Computed values

At the PBE+D3(BJ) level, Zn4Sn2SiGeO12 [R3] (at 10 GPa) shows a computed lowest direct bandgap of 1.909 eV.

According to SCAN, rhombohedral ordered RuGe0.75Si0.25 [R3] has a computed lowest direct bandgap of 0.342 eV.